Within harmonic transition-state theory on RPBE//rev-vdW-DF2, *MoO₂F₂ → *MoOF₂ + *O on C₂H₅*-precovered Mo(110), 3.6 C₂H₅* nm⁻² (supercell area of 1.12 nm²) (remark: the layer rearranges into a higher form than its reference, and a lower one may exist; may be too fast, as any rise to the separated fragments isn't counted) is found to have a log₁₀ of the forward rate constant k_f (s⁻¹) at 200 °C of 10.9, a log₁₀ of the forward rate constant k_f (s⁻¹) at 300 °C of 11.2, a log₁₀ of the forward rate constant k_f (s⁻¹) at 400 °C of 11.5 and a decadic logarithm of the reactive sticking coefficient at 300 °C in the absence of blocking by the layer of 0.0. the reaction Rh(EtCp)(chd)* → Rh(EtCp)* + chd* on Rh(211) precovered with 7.9 NH per nm² (1.78 nm² cell, chd: 1,3-cyclohexadiene) was studied in harmonic transition-state theory on RPBE//rev-vdW-DF2 (remark: may be too fast, as any rise to the separated fragments isn't counted; the reactant is unbound in this method, so this means little), where its log₁₀ of the forward rate constant k_f (s⁻¹) at 200 °C equals -16.6, its log₁₀ of the forward rate constant k_f (s⁻¹) at 300 °C equals -11.7 and its log₁₀ of the forward rate constant k_f (s⁻¹) at 400 °C equals -8.3. Within harmonic transition-state theory on optB88-vdW//rev-vdW-DF2, the surface reaction cyclo[C(O)CCHCHCHCH](ads) → cyclo[C(O)CCCHCHCH](ads) + H(ads) on Ir(100) (remark: the same calculation in rev-vdW-DF2 missed its lab check on barriers) is found to have a log₁₀ of the forward rate constant k_f (s⁻¹) at 200 °C of 9.0, a log₁₀ of the forward rate constant k_f (s⁻¹) at 300 °C of 9.9, a log₁₀ of the forward rate constant k_f (s⁻¹) at 400 °C of 10.4 and a log10 of the reverse reaction rate per site in s⁻¹ at unit coverages and 300 °C of 7.3. the reaction Ru(MeCp)2* → Ru(MeCp)* + (MeCp)* on Ru(0001) precovered with 1.3 (MeCp) per nm² (supercell area of 1.59 nm²) was studied in harmonic transition-state theory on RPBE//rev-vdW-DF2 (remark: DFT didn't follow the whole path; may be too fast, as any rise to the separated fragments isn't counted; the reactant is unbound in this method, so this means little), where its log₁₀ of the forward rate constant k_f (s⁻¹) at 200 °C equals -3.2, its log₁₀ of the forward rate constant k_f (s⁻¹) at 300 °C equals -0.3 and its log₁₀ of the forward rate constant k_f (s⁻¹) at 400 °C equals 1.7. the decomposition of WOF₄* to WF₄* + O* over silicon-terminated tetragonal WSi₂(112) with preadsorbed chlorine (6.4 atoms/nm²) (supercell area of 1.24 nm²) was studied in harmonic transition-state theory on rev-vdW-DF2 (remark: this method missed its lab check on clean surfaces' barriers; the surface itself rearranges; the layer has a lower arrangement that the search missed; the saddle has no imaginary mode on a rigid slab; may include a further rebuilding of the surface; may be too fast, as any rise to the separated fragments isn't counted), where its log₁₀ of the forward rate constant k_f (s⁻¹) at 200 °C equals -7.9, its log₁₀ of the forward rate constant k_f (s⁻¹) at 300 °C equals -4.5 and its log₁₀ of the forward rate constant k_f (s⁻¹) at 400 °C equals -2.2. Within harmonic transition-state theory on optB88-vdW//rev-vdW-DF2, the decomposition of SiCl₄* to SiCl₃* + Cl* over silicon-terminated tetragonal MoSi₂(112) with preadsorbed fluorine (14.5 atoms/nm²) (supercell area of 1.24 nm²) (remark: the same calculation in rev-vdW-DF2 missed its lab check on clean surfaces' barriers; the surface itself rearranges; the layer has a lower arrangement that the search missed; the saddle has no imaginary mode on a rigid slab; may include a further rebuilding of the surface; the saddle is mainly another motion than the bond's breaking; may be too fast, as any rise to the separated fragments isn't counted) is found to have a log₁₀ of the forward rate constant k_f (s⁻¹) at 200 °C of -20.6, a log₁₀ of the forward rate constant k_f (s⁻¹) at 300 °C of -15.0 and a log₁₀ of the forward rate constant k_f (s⁻¹) at 400 °C of -11.1.